{"formula": "monoclinic CaHf₅Pd", "sg": "P2/m, monoclinic", "xc": "r2SCAN", "calculated energy band gap [eV]": 0.00}
{"formula": "monoclinic Rh₂WO₇", "sg": "Pc, monoclinic", "xc": "r2SCAN+rVV10", "calculated energy band gap [eV]": 0.00}